InGa3P3Sb in P3m1; r2SCAN; cell volume per atom 23.7 Å³/atom
BaPdInSi₂ in I4mm; SevenNet-l3i5 (machine-learned potential); cell volume per atom 22.5 Å³/atom
LiTiRuBi in F4̄3m; PET-OMat-S+D3(BJ) (machine-learned potential); cell volume per atom 15.7 Å³/atom
Hf₄IrAu in P4/mmm; r2SCAN; cell volume per atom 19.5 Å³/atom
GaAlNSb in Cc; TM; cell volume per atom 17.7 Å³/atom
YTi₂ in R3̄m; MACE-MPA-0 (machine-learned potential); cell volume per atom 21.2 Å³/atom
YZrGe in P4/nmm; optB88-vdW; cell volume per atom 23.3 Å³/atom
Bi₂Si₂O₇ in C2/m, at a pressure of 12 GPa; r²SCAN+D3(BJ); cell volume per atom 11.7 Å³/atom
NaGaSe₂ in I4̄2d; r²SCAN-L; cell volume per atom 26.1 Å³/atom
AgInGeO₄ in I4̄; r2SCAN; cell volume per atom 16.4 Å³/atom
Ga5N3As2 in R3m; MACE-MPA-0 (machine-learned potential); cell volume per atom 15.9 Å³/atom
Li₂Cd₂PSb in R3m; r2SCAN; cell volume per atom 21.8 Å³/atom
InB₄P₃As₂ in I4̄m2; r²SCAN+SOC; cell volume per atom 15.6 Å³/atom
YGa₄BN₆ in P3m1; PBEsol; cell volume per atom 11.4 Å³/atom
LiAuH₂ in R3̄m; PBEsol; cell volume per atom 10.0 Å³/atom
TiZr₂Ru in I4/mmm; r2SCAN; cell volume per atom 18.7 Å³/atom